DFT results

formula, symmetry, method, result
Ga4InAu3Ba2, P-4m2, r2SCAN meta-GGA, unscreened plasma energy of the conduction electrons 4.49 eV; lowest bare plasma energy over all polarisations 3.40 eV; lowest plasmon excitation energy 11.05 eV; Q_LSP (−ε′/ε″) at 633 nm 0.29; solar absorptance of an opaque sample 38 %; fraction of daylight transmitted by a 10-nm-thick film 28 %
RhCoY2B2N2, P-4m2, r2SCAN meta-GGA, magnetic moment 0.02 μ_B/atom
Sr4ZnIr3O12, P-1, r2SCAN meta-GGA, μ_0M_s 0.24 T; degree of spin polarisation at the Fermi energy -96 %
Cr2Na2SbS6, C2/m, r2SCAN meta-GGA, me* at 7° from a 1.6 m₀; electron mass parallel to the b-axis 1.9 m₀; electron effective mass in a direction tilted 7 degrees from the perpendicular to the ab plane 2.7 m₀
Dy2Te4SO14, P-1, r2SCAN meta-GGA, occupation n_3p per S atom 1.2; DOS-weighted average of E − E_VBM over occupied S 3p states -6.21 eV; occupation n_2p per O atom 4.9; DOS-weighted average of E − E_VBM over occupied O 2p states -2.57 eV
Mg5ZnGa2, P63/mmc, r2SCAN meta-GGA, shortest Zn–Ga bond length 2.52 angstrom; shortest Mg–Zn bond length 2.67 angstrom; shortest Mg–Ga bond length 2.77 angstrom
CuIrRhHf, Pmmm, r2SCAN meta-GGA, mean imaginary part of the interband dielectric function from 800 to 2500 nm 24
Al2GaZn, P4/mmm, r2SCAN meta-GGA, modulus of rigidity 24.7 GPa; modulus of elasticity 67.3 GPa; Poisson ratio (ν) 0.36; D_calc 4.95 g/cm^3; hydrostatic bulk modulus 81.8 GPa; universal anisotropy 0.15
Y3Mg3PtGe2, P-62m, r2SCAN meta-GGA, electric field gradient Vzz at Ge -4.32 ×10²¹ V/m²; EFG asymmetry parameter η at the Ge site 0.00; absolute value of the nuclear quadrupole coupling constant of germanium 20.5 MHz; position of the highest-frequency peak in the germanium NQR spectrum 3.41 MHz
Rh3ScSi7, R-3c, r2SCAN meta-GGA, product of resistivity and electron mean free path along the least favourable axis 127 ×10⁻¹⁶ Ω m²
Ag3Al4, Imm2, r2SCAN meta-GGA, avg. Bader charge (Ag) -0.69 e; avg. Bader charge (Al) 0.52 e
SnPd6Ti, P4/mmm, r2SCAN meta-GGA, DOS at EF with SOC 0.23 per eV per atom
Hf4Rh7Ge6, Im-3m, r2SCAN meta-GGA, E_form -0.87 eV/atom
CsRbHfO3, C2/c, HSE06 hybrid DFT, computed VBM–CBM gap 4.86 eV
In3Au2Y3, P-62m, r2SCAN meta-GGA, "abs. cross section per particle volume (small sphere in water, 400–700 nm) 19 μm²/μm³; abs. cross section per particle volume (small sphere in water, 700–1350 nm) 3.8 μm²/μm³"
ZnNi3Y4, Pmm2, r2SCAN meta-GGA, mean Bader atomic volume of yttrium 17.3 Å^3; mean Bader atomic volume of nickel 24.1 Å^3; mean Bader atomic volume of zinc 24.7 Å^3
SnPd4Te5, C2/m, r2SCAN+rVV10, electric field gradient Vzz at Sn -9.00 ×10²¹ V/m²; EFG asymmetry parameter η at the Sn site 0.64
Sc4C2As, Cmcm, r2SCAN meta-GGA, fractional change in magnetic moment per fractional change in volume 0.25; hydrostatic bulk modulus 121 GPa
Co2IrPt3, Cmmm, r2SCAN meta-GGA, avg. Bader charge (Co) 0.62 e; avg. Bader charge (Ir) -0.01 e; avg. Bader charge (Pt) -0.41 e
ZnMn4GeN2, P-6m2, r2SCAN meta-GGA, occupation n_4p per Ge atom 2.9; occupied Ge 4p band centre relative to EF -4.22 eV; occupation n_2p per N atom 4.4; occupied N 2p band centre relative to EF -5.49 eV
NiCuS4, C2/c, HSE06 hybrid DFT, magnitude of the largest Cu magnetic moment within atomic spheres 0.35 Bohr magnetons; magnitude of the largest Ni magnetic moment within atomic spheres 0.12 Bohr magnetons
Pd2EuP2, I4/mmm, r2SCAN meta-GGA, europium 5d density of states at the Fermi energy per eV per europium atom 0.27; europium 4f density of states at the Fermi energy per eV per europium atom 0.94; palladium 4d density of states at the Fermi energy per eV per palladium atom 0.27; phosphorus 3p density of states at the Fermi energy per eV per phosphorus atom 0.28
NiAg6F12, R-3, HSE06 hybrid DFT, computed VBM–CBM gap 0.00 eV
Ni3CaSr, P3m1, r2SCAN+rVV10, modulus of rigidity 20.5 GPa; modulus of elasticity 53.2 GPa; Poisson ratio (ν) 0.30; D_calc 4.33 g/cm^3; hydrostatic bulk modulus 38.6 GPa; universal anisotropy 5.7